The reaction Ru(CO)3(dmbd·H)* + H2 → RuH(CO)3(dmbd·H)* + H* (with that H on an atom that held the fragment) on methylated amorphous SiO2 (a model of SiOCH), with 2.8 Si-CH3 and 1.4 OH per nm², carrying the product of O-H* + Ru(dmbd)(CO)3 → O-Ru(CO)3(dmbd·H)* (at a gas pressure of 10 Pa, in a 1.45 nm² simulation cell) was studied in transition-state theory on r2SCAN+rVV10 (remark: not checked against measurements; one patch of a glass that a learned potential made; the slab may have a lower form; with estimated vibrations), where its log10 of the pre-exponential factor for the reaction from the adsorbed state in s⁻¹ at 250 °C equals 11.5 and its log10 of the first-order rate constant for reaction of the adsorbed species, in s⁻¹, at 250 °C equals 0.0.

Within RPBE ΔSCF on r2SCAN+rVV10 geometries, a C atom (in C2H6N; bonded to 3 H and N; one of 2 alike) of reacted Ta(NMe2)5 (split into C8H24N4Ta (on W) and C2H6N (on W)) on bare W(110) slab (areal coverage of 0.88 per square nanometer) (remark: its lab check passed, but had no case like this; other products may be lower) is found to have a C 1s core-electron binding energy (CEBE) from E_F on a scale anchored to one measured line of 285.60 eV.

A vacancy of B in cubic BAs [F-43m] (net spin 1 μB at charge -2 and 0 μB at charge -3) was studied in DD-r2SCAN + one-dimensional multiphonon theory with HSE06 coupling (remark: the carrier changes its orbital on the way; such values missed their lab check badly, and real capture can be far faster), where its electron trapping cross-section at room temperature, direct multiphonon mechanism, trap charge -2 before capture equals 4.3e-20 cm².

Within ωB97M-V without VV10//ωB97X-D3(BJ), gaseous Ag(MeCp) (name: (methylcyclopentadienyl)silver) (remark: not checked against measurements) is found to have an electronic contribution to the mean static polarizability of 16.1 Å^3.

the hexagonal Ru(2-1-10) surface [#194] (non-reconstructed, misoriented from (10-10), terraces capped by a narrowly spaced plane pair, energetically preferred edge termination at the PBEsol level, its lowest-coordination site being Ru with 7 nearest neighbors) was studied in LDA on rescaled PBEsol geometries (remark: not checked against measurements), where its work function Φ equals 4.76 eV. In experiments on Ru (hexagonal close packed, P63/mmc), the work function is 4.71 eV.

Within HSE06-D3(BJ)//r2SCAN+rVV10, the reaction NH3(g) → NH2* + H* (dissociative adsorption) at the two atoms of one dimer (bare Ge and bare Ge) on Ge(001)-(2×1) with all other surface sites capped by H (periodic surface cell, 2.56 nm²) (remark: r2SCAN+rVV10 missed its lab check on barriers) is found to have an activation barrier relative to the adsorbed state of 1.32 eV, a transition state energy with respect to the isolated reactants of 0.20 eV and an E_a,rev of 1.28 eV.

Within PBEsol, the band of the symmetric Si-H stretch of SiH2 bonded to Ge and Si (one mode per cell) at the reacting site after the step Si2H6(g) → Si2H5* + H* (at the two atoms of one dimer (bare Si and bare Ge)) on otherwise H-covered Si(001)-2×1 (2.4 nm² cell) (remark: the product may have lower forms) is found to have a harmonic wavenumber of 2113 cm^-1.

Within r2SCAN+rVV10, a 2-atom W cluster on monolayer 1T-HfS2 (lowest form found, unreacted with the surface) (remark: this method missed its lab check; rests on an intact structure that is metastable against reacting with the surface) is found to have a binding energy per atom relative to isolated adatoms (positive = bound) of -0.38 eV, an E_(N−1) + E_1 − E_N (adsorbed clusters and isolated adatom) of -0.76 eV, an E_form per atom (vs. bulk metal) of 4.39 eV and an average binding energy per atom of the supported cluster, free-atom reference (positive = bound) of 3.96 eV.

Within r2SCAN, an O atom (bonded to 1 In, 1 Ga and 1 Zn; 3.60 Å from the defect) at an O vacancy (charge +2; the missing O was bonded to 1 In and 2 Zn; nearest metals Zn at 2.2 Å, In at 2.4 Å, Zn at 3.0 Å, Ga at 3.1 Å and Ga at 3.2 Å) in a-InGaZnO4 at a low density of 5.24 g/cm³ (remark: such values missed their lab check; a learned potential made the glass) is found to have a ¹⁷O quadrupolar coupling constant C_Q of 4.32 MHz and an asymmetry parameter η of the electric field gradient tensor of 0.67.

An N atom (bonded to 2 C and Hf) of intact adsorbed HfCp(NMe2)3 on TiSi2(001) (Strukturbericht C54, clean surface) (areal coverage of 0.64 per square nanometer) was studied in r2SCAN on r2SCAN+rVV10 geometries (remark: the thin slab distorts; the surface is metastable, as it has a lower form; partly dissociated, with a bond stretched by over 18%; the hole is probably overscreened in this small cell; a charge-transfer final state, so the main line may lie higher), where its Bader charge of N with the core hole (hole charge included) equals -1.18 e and its adsorbate's uptake of Bader electrons in response to core ionisation (overstates the charge transfer) equals 0.68.

Within ωB97X-D3(BJ), the reactant complex of the gas-phase reaction Si(CH3)3(NHSi(CH3)3) + Si(OH)(OSiH3)3 → Si(OH)(CH3)3 + Si(CH3)3(NHSi(OSiH3)3) (singlet; second reactant: a molecular model of a lone silanol; surface modeled: silica) is found to have a S_rel (298 K, 1 bar, separated reactants as zero) of -214.3 J/(mol K) and a sum of Hirshfeld charges on the atoms of the first reactant of 0.11 e.

Within r2SCAN-D4/SMD//B3LYP-D4 with 12 explicit outer waters, the loss of H⁺ from [TiO(H3PO4)(H2O)4]²⁺ to form [TiO(H2PO4)(H2O)4]⁺ in aqueous solution (ligand, in any protonation state: phosphate) (remark: the same calculation in ωB97M-V/SMD missed its lab check; the method's mean absolute error on like measurements is 2.6 log units) is found to have an acid dissociation constant (pKa) at 25 °C of -2.2.

a free-standing (011) film of 5 cation layers cut from polar orthorhombic (Pmn21) HfO2 (indexed on a 3.4 × 5.1 × 3.8 Å cell, with 4 H2O taken up on each face per 43 Å² cell, faces named by its polarization as cut) was studied in LDA on r2SCAN+rVV10 geometries (remark: not checked against measurements), where its energy of the parent bulk crystal relative to the bulk monoclinic (P21/c) phase equals 101.0 meV per cation.

An O atom (bonded to 2 In and 1 Ga at 1.84 to 2.14 Å) in a-In–Ga–Zn–O with cation ratio In:Ga:Zn = 5:1:3 (sample 4, generated by quenching, no defect introduced) was studied in HSE06 on r2SCAN geometries (remark: such values missed their lab check; a learned potential made the glass), where its ¹⁷O quadrupolar coupling constant C_Q equals 5.98 MHz.

Within r2SCAN+rVV10, the reaction O-H* + MoF6 → O-MoF5* + HF at a full inhibitor layer of ethanol (bound by EtOH + OH* → C2H5O* + H2O; 5.4 per nm²) on a-Al2O3 with a surface OH coverage of 7.2 per nm² (simulation cell cross-section 1.11 nm²) (remark: not checked against measurements; one patch of a glass that a learned potential made; the slab has a lower form) is found to have a reaction energy to the fully separated products, referenced to the separated reactants of -0.52 eV.

Within r2SCAN, an In atom (bonded to 4 O and 1 H; to 5 O without the defect; 1.98 Å from the defect) at interstitial H (charge -1; as H on metal; nearest metals In at 1.9 Å, In at 2.0 Å, Ga at 3.2 Å, Ga at 3.3 Å and In at 3.3 Å) in a-In–Ga–Zn–O with cation ratio In:Ga:Zn = 2:1:1 (remark: not checked against measurements; a learned potential made the glass; usually not the lowest form at this charge; without the cell's charged background, about 0.2 eV higher per unit of positive charge; with the core hole its sign may differ) is found to have a ΔE_B(In 1s, initial state) with respect to the pristine-film In average of 0.49 eV and an In 1s BE shift (initial state only, same atom, defective minus pristine) of -0.27 eV.

a two-atom system of uncharged Na and Xe in free space (lowest-energy electronic solution found, classical scattering integral over the repulsive part of the pair potential, Na impact on Xe at rest, energy as E_lab) was studied in scalar-relativistic r2SCAN (remark: not checked against measurements), where its nuclear stopping cross-section S_n(E) at E = 118 eV equals 117 eV Å², its nuclear stopping cross-section S_n(E) at E = 353 eV equals 203 eV Å² and its nuclear stopping cross-section S_n(E) at E = 1175 eV equals 337 eV Å².

Within PBE0-D3(BJ)//ωB97X-D3(BJ), the gas-phase ion-pair formation e⁻ + Mo(Me-amd) → Mo⁺ + Me-amd⁻ + e⁻ (Me-amd: N,N'-dimethylacetamidinato) (remark: not checked against measurements) is found to have a 0 K thermochemical limit for the reaction of 8.18 eV.

thermal ALD growth of RhSi on silicon-terminated RhSi(011) (MnP structure type, b < a < c) from rhodium acetylacetonate, Rh(acac)3, followed by SiH3CH3 (doses: 10 Pa for 2 s then 100 Pa for 10 s, with 5 s purges, acac: acetylacetonate) was studied in a mean-field microkinetic model on RPBE//rev-vdW-DF2 (worse than guessing on published processes) (remark: this model missed its lab check; growth from the precursor alone may be false; the model has no sink for the precursor's carbon, so any that stays limits growth; no growth of RhSi, with solid C favoured; that may be false, as this functional puts deposition too far uphill; not yet steady), where its net Rh GPC at 100 °C equals 0.00 atoms/nm² and its net Si GPC at 100 °C equals 0.010 atoms/nm².

Within r2SCAN with a full core hole, an O atom (neighbours Ga at 1.89 Å (which has 4 O), Zn at 1.97 Å (4 O), Zn at 2.01 Å (4 O), Zn at 2.04 Å (4 O); 2.21 Å from the defect) at an O vacancy (charge +2; the missing O was bonded to 2 Ga and 1 Zn; nearest metals Ga at 1.7 Å, Zn at 1.9 Å, Ga at 1.9 Å, Zn at 3.3 Å and In at 3.3 Å) in amorphous In-Ga-Zn oxide (In:Ga:Zn = 1:1:2) (1 eV broadening, energy scale calibrated to ZnO's measured peak) (remark: not checked against measurements; a learned potential made the glass; the structure isn't a minimum in HSE06; includes a lasting rearrangement of the glass) is found to have an O K-edge absorption cross section at the 1st of 2 peaks of 1.47 Mb and an O K-edge absorption cross section at the 2nd of 2 peaks of 0.38 Mb.

A freestanding 0.73 nm (111) film of cubic Mo [#229] (8 layers of atoms, upper face decorated with ordered hydrogen adatoms (5.8 nm⁻²), J ∥ [1-21], T = 300 K) was studied in PBEsol on rescaled r2SCAN geometries (remark: not checked against measurements), where its width-normalized ballistic conductance at ΔE_F = -0.2 eV equals 5.96 G₀/nm, its width-normalized ballistic conductance at ΔE_F = -0.1 eV equals 5.58 G₀/nm, its width-normalized ballistic conductance at ΔE_F = +0.1 eV equals 5.23 G₀/nm and its width-normalized ballistic conductance at ΔE_F = +0.2 eV equals 4.63 G₀/nm.

hexagonal Hf5Ir3 [#193] (r2SCAN lattice parameters and atomic positions) was studied in PBEsol, where its specific Sharvin conductance, (0001) plane equals 0.507 ×10¹⁵ S/m², its specific Sharvin conductance, (10-10) plane equals 0.295 ×10¹⁵ S/m², its specific Sharvin conductance, (11-20) plane equals 0.293 ×10¹⁵ S/m² and its specific Sharvin conductance, (10-11) plane equals 0.461 ×10¹⁵ S/m².

Within r2SCAN ΔSCF on r2SCAN+rVV10 geometries, a surface Co atom (bonded to 9 Co, and to Cl and Mo of the adsorbate; 0.2 Å above the adsorbate-free surface's top heavy atom) beside reacted MoOCl4 (split into Cl2MoO (on Co) and 2 × Cl (on Co)) on bare Co(0001) (coverage 1.19 per nm²) (remark: its lab check passed, but had no case like this; its calibration, in a metal, may not carry over; other products may be lower; about the mean of a spin-split line) is found to have a Co 2p3/2 core-electron binding energy (CEBE) from E_F on a scale anchored to one measured line of 778.35 eV.

gaseous SiHBr2 (name: dibromosilyl radical) was studied in ωB97M-V without VV10//ωB97X-D3(BJ), where its permanent dipole moment (PDM) equals 0.95 D.

The reaction [C5HF6O2]* + HfCl4 → Cl* + [C5HF6O2]HfCl3* at a full inhibitor layer of hexafluoroacetylacetone (enol) (bound by Hhfac → C5HO2F6* + ½ H2; 2.7 per nm²) on Cu(111) (clean surface) (at a gas pressure of 10 Pa, in a 1.48 nm² simulation cell) was studied in transition-state theory on optB88-vdW//r2SCAN+rVV10 (remark: not checked against measurements; a higher saddle may lie on the way; a product has no bond to the surface, and might desorb; from a constrained structure, not a true saddle; the top may be a constrained point on the way into the layer; with estimated vibrations), where its log10(k_rev/s⁻¹) at 250 °C equals -2.3.

A Ga atom (bonded to 5 O at 1.82 to 2.23 Å) in glassy Ga2O3 (sample 3, generated by quenching, no defect introduced) was studied in r2SCAN with semicore states (remark: such values missed their lab check; a learned potential made the glass), where its ⁷¹Ga NMR quadrupolar coupling parameter C_Q equals -22.0 MHz.

Within r2SCAN + T-matrix and Boltzmann transport, sulfur substituting for phosphorus in GaP (q = +1, n_def = 1 × 10²⁰ cm⁻³, no scattering by free carriers) (remark: this method missed its lab check on dopants that give free carriers) is found to have a lattice thermal conductivity at room temperature with defect scattering from the mass difference only of 104 W/(m·K).

gaseous ZnCl(StBu) (name: (tert-butanethiolato)chlorozinc) was studied in binary-encounter-Bethe (BEB) theory on Hartree-Fock orbitals with an ωB97M-V threshold (remark: not checked against measurements), where its σ_max (total electron-impact ionization) equals 19.4 Å² and its electron energy at the ionization cross section maximum equals 73 eV.

The reaction Ru(EtCp)2 → Ru(EtCp)* + EtCp* (Ru(EtCp)2 = bis(ethylcyclopentadienyl)ruthenium) on wurtzite CoO(0001) with 5.7 bridging OH per nm² (a model of native cobalt oxide) (at a gas pressure of 10 Pa, in a 1.40 nm² simulation cell) was studied in transition-state theory on HSE06-D3(BJ)//r2SCAN+rVV10 (remark: r2SCAN+rVV10 missed its lab check on sticking probabilities; a lower path may exist; the saddle covers only part of the step; with estimated vibrations), where its log10 of the first-order rate constant for reaction of the adsorbed species, in s⁻¹, at 250 °C equals -11.5.

Within HSE06+rVV10 on r2SCAN+rVV10 geometries, Mo single atom + V_S(top) in free-standing GaS monolayer (adsorption from the upper side, 63 sheet atoms per supercell) is found to have a HOMO level, with the atom-side vacuum level as zero of -6.00 eV and a LUMO energy relative to the vacuum level on the atom's side of -4.32 eV.

Within HSE06, the rutile TiO2 (401)[010] symmetric tilt grain boundary (remark: not checked against measurements; may depend on the cell's size; a lower structure may exist; the boundary is a wide layer) is found to have a specific grain boundary energy of 1.006 J/m^2.

the formation of RuH(SiHCl2)(C6H6) from Ru(C6H6) and SiH2Cl2 by gas-phase oxidative addition was studied in ωB97X-D3(BJ) (ωB97X-V for some structures), where its Δ_rS(298 K, 1 bar) equals -170.3 J/(mol K) and its ΔZPE of reaction equals 7.5 kJ mol⁻¹.